First-principles data

Task: estimate the r2SCAN+rVV10 result for monoclinic Cs₂TlBiCl₆ (cesium thallium bismuth chloride) (P2₁/c).
Answer: calculated least direct gap 3.47 eV